Relaxed structures from a DFT study of the reaction SiH2Cl2* → SiHCl2* + H* on Si-terminated MnP-type RhSi(011) (axes b < a < c) precovered with 10.1 F per nm²

They can include metastable forms and reference structures, such as a clean host or a free molecule. Learned potentials proposed many of the starting structures, and made any amorphous part.

A slab (F16Rh48Si48), relaxed in rev-vdW-DF2 with the first 48 atoms held:
112
Lattice="13.2151 0 0 -5.5688 11.9845 0 0 0 25" pbc="T T F"
Si 12.645 1.027 6
Si 5.431 1.414 6
Si 7.949 4.023 6
Si 0.735 4.41 6
Si 3.253 7.019 6
Si 9.255 7.406 6
Si -1.443 10.016 6
Si 4.559 10.403 6
Rh 10.353 0.718 6.726
Rh 1.421 2.201 6.726
Rh 5.657 3.714 6.726
Rh 9.94 5.197 6.726
Rh 0.961 6.71 6.726
Rh 5.244 8.194 6.726
Rh -3.735 9.707 6.726
Rh 0.548 11.19 6.726
Rh 3.475 0.243 6.992
Rh 7.711 1.756 6.992
Rh -1.221 3.239 6.992
Rh 3.015 4.752 6.992
Rh 7.298 6.235 6.992
Rh -1.681 7.748 6.992
Rh 2.602 9.231 6.992
Rh 6.838 10.744 6.992
Si 3.701 2.543 7.718
Si 9.702 2.93 7.718
Si -0.995 5.539 7.718
Si 5.006 5.926 7.718
Si 7.524 8.535 7.718
Si 0.31 8.922 7.718
Si 2.828 11.531 7.718
Si -4.386 11.918 7.718
Si 0.161 2.173 8.795
Si 6.162 2.559 8.795
Si 8.68 5.169 8.795
Si 1.466 5.556 8.795
Si 3.984 8.165 8.795
Si -3.23 8.552 8.795
Si -0.712 11.161 8.795
Si 5.289 11.548 8.795
Rh 6.848 0.35 9.521
Rh 11.084 1.863 9.521
Rh 2.152 3.346 9.521
Rh 6.388 4.859 9.521
Rh -2.544 6.343 9.521
Rh 1.692 7.856 9.521
Rh 5.975 9.339 9.521
Rh -3.004 10.852 9.521
Rh 8.462 2.939 9.744
Rh 3.732 5.897 9.674
Rh 8.047 7.379 9.712
Rh -0.977 8.897 9.717
Rh 3.36 10.364 9.736
Rh 7.582 11.928 9.747
Rh 4.226 1.395 9.758
Rh -0.48 4.387 9.766
Si 5.723 7.059 10.417
Si 1.089 10.029 10.421
Si 9.12 0.701 10.46
Si 1.941 1.116 10.505
Si 4.428 3.745 10.546
Si 10.451 4.109 10.528
Si -0.196 6.718 10.51
Si 8.239 9.686 10.477
Si 11.63 0.752 11.624
Si 6.934 3.739 11.567
Si 9.405 6.374 11.638
Si -2.483 9.764 11.619
Si 5.535 0.604 11.737
Si 0.817 3.451 11.656
Si 4.665 9.363 11.711
Rh 3.273 0.064 12.139
Rh 7.674 1.499 12.147
Rh 6.752 10.477 12.146
Rh 11.779 3.038 12.15
Rh 7.1 6.14 12.159
Rh -1.794 7.535 12.207
Rh 2.335 9.01 12.228
Rh 2.793 4.45 12.26
Rh -0.202 10.179 12.295
Rh 0.612 1.04 12.404
Rh 9.101 4.046 12.42
Rh 4.549 7.149 12.401
Rh 0.246 5.738 12.518
Rh 8.794 8.653 12.481
Rh 4.113 11.626 12.452
Rh 5.055 2.905 12.597
Si 2.34 6.608 13.143
Si 1.805 11.211 13.206
Si 0.269 8.101 13.331
Si 6.531 8.226 13.281
Si 9.505 1.774 13.708
Si -4.576 10.815 13.668
Si 6.044 4.812 13.815
F 11.05 2.281 14.169
F 10.084 5.071 14.248
F -3.023 11.264 14.166
F 1.466 2.117 14.299
Si 2.587 3.353 14.289
Si -2.26 6.492 14.275
F 2.542 6.779 14.74
F 3.887 2.47 14.755
F 7.106 4.157 14.84
F 4.963 5.43 14.839
F 1.632 11.313 14.8
F 6.339 8.344 14.87
F 0.207 8.364 14.915
F 7.984 10.842 15.131
F 8.91 1.697 15.191
F -1.081 5.997 15.243
F -3.206 7.426 15.174
F 2.162 4.145 15.596
